PBEsol on HSE06 geometries run on rutile stannic oxide (P4₂/mnm), Nb_Sn–Ga_Sn center, charge +1, spin 1/2, about Cs symmetry, nucleus: Sn with 6 O at 2.06 to 2.07 Å, 4.67 Å from the atom with the most spin (remark: the isotropic part lacks core polarization) finished: isotropic component of the tin-119 hyperfine tensor = 27.8 MHz, anisotropic ¹¹⁹Sn hyperfine coupling constant b (A∥ = a + 2b) = 0.41 MHz